First-principles data

monoclinic BaP$_2$ (No. 14)
functional: derived from AMSET without the carriers' screening of phonons (r2SCAN's bands fitted to HSE06's, with spin-orbit coupling), and from the phonons' Boltzmann equation (r2SCAN+rVV10)
peak figure of merit with electrons at 600 K for the lattice scaled from 300 K: 0.458

monoclinic ScTe$_2$ (No. 12)
functional: r²SCAN
free path beyond which half of the heat is carried at 300 K by the Boltzmann equation in r2SCAN: 27.9 nm
share of the heat-carrying phonons' scattering that is by four-phonon collisions at 300 K by the Boltzmann equation in r2SCAN: 9.4 %

orthorhombic YbBr$_2$ (No. 58)
functional: r²SCAN
shear modulus: 12 GPa
Young's modulus: 31 GPa

hexagonal LiN$_2$ (No. 194)
functional: r2SCAN+rVV10
formation energy: -0.34 eV/atom

orthorhombic InAsO$_3$ (No. 62)
functional: r2SCAN+rVV10
formation energy: -1.58 eV/atom

Ruddlesden-Popper Sr$_3$Fe$_2$O$_6$
functional: r2SCAN+U
shear modulus: 60.2 GPa
Young's modulus: 155 GPa

rhombohedral TlGdSe$_2$ (No. 166)
functional: r²SCAN
volume: 29.7 Å³/atom

orthorhombic Ti$_2$AlGe$_3$ (No. 38)
functional: anisotropic Eliashberg theory in r2SCAN
superconducting temperature by anisotropic Eliashberg theory in r2SCAN, with any correction for spin-orbit coupling: 0.0 K

NdNiO2 (P4/mmm), (001) surface
functional: r²SCAN
surface energy: 1.26 J/m2

CdZn2Te3 (Imm2)
functional: r²SCAN
formation energy: -0.56 eV/atom

ZrSnTe (P4/nmm)
functional: r2SCAN+rVV10
density: 7.71 g/cm³
energy above competing phases: -51 meV/atom
cohesive energy: 4.81 eV/atom
states at Fermi level: 0.22 per eV per atom
measured: density = 7.826 g/cm³ (tetragonal, calculated from X-ray cell)

monoclinic InSeBr (No. 14)
functional: r2SCAN+rVV10
volume: 28.5 Å³/atom